TaCr2C2 (space group R-3m)
functional: MACE-MPA-0 (machine-learned potential)
min. optical phonon freq. at Γ (imag. as negative): 168.1 cm^-1

LiHF2 (lithium bifluoride) (space group R-3m, rhombohedral)
functional: N12
average volume per atom: 8 Å^3/atom

LiLa2AuO2S2 (space group P-4m2)
functional: HSE12s
computed band gap: 2.5 eV

rock-salt cadmium telluride (space group Fm-3m, cubic)
functional: MS-B86bl
density of states within about 0.2 eV of the Fermi energy: 0.463 states/eV per atom
mean carrier speed at the Fermi energy: 5.602 10⁵ m/s

SnMgH6 (space group R-3, rhombohedral)
functional: PBEsol
remark: doubtful
static dielectric constant: 14

Ta4C3P (space group R-3m)
functional: WC
remark: doubtful: it includes the strain energy of another functional's geometry
ΔE_f: -0.7 eV per atom

Al3NiPt2Hf3 (space group P-62m, hexagonal), +2.4% uniaxial strain along [0001], other dimensions held
functional: AM05+SOC
density of states within about 0.2 eV of the Fermi energy: 0.369 states/eV per atom

FeGe2 (space group P42/mnm)
functional: SevenNet-l3i5 (machine-learned potential)
min. optical phonon freq. at Γ (imag. as negative): 32.03 cm^-1

BaSr3Pt4Te4 (space group C2/m), -1% uniaxial strain along [010]
functional: r²SCAN
average volume per atom: 27 Å^3/atom

ScGe3S6H3 (space group R3m, rhombohedral)
functional: TPSS
electron band mass: 0.70 mₑ

TaNb2MoCo8 (space group P3m1)
functional: r²SCAN
density of states within about 0.4 eV of the Fermi energy: 1.119 states/eV per atom
spin polarization near the Fermi level: -26.00 %
isotropic shear modulus μ (Hill approximation): 68.23 GPa
Young's modulus (Voigt–Reuss–Hill average): 184.9 GPa
elastic stiffness coefficient c11: 317.5 GPa
elastic stiffness coefficient c12: 180.6 GPa

SnCa6SiO2 (space group P4/mmm, tetragonal)
functional: PBEsol
average volume per atom: 21 Å^3/atom

Si2H12B2N2 (space group P21/c)
functional: optB88-vdW
electron band mass: 0.94 mₑ

AlLiTl2H6 (space group Fm-3m, cubic)
functional: LDA
bulk modulus K: 43 GPa

Ag3CuBr8 (space group R-3m), at 1 GPa
functional: LDA
density of states within about 0.4 eV of the Fermi energy: 0.769 states/eV per atom

Zn2PbSeTe2 (space group P3m1, trigonal)
functional: HSE06
computed direct band gap: 1.661 eV